Calculated properties

barium tantalum oxide Ba₂Ta₂O₇ (Cmcm, No. 63) | DFT (r2SCAN) | formation energy per atom: -3.29 eV per atom
scandium cobalt antimonide Sc₆CoSb₂ (P-62m, No. 189) | r²SCAN+rVV10 | calculated E_gap: 0.00 eV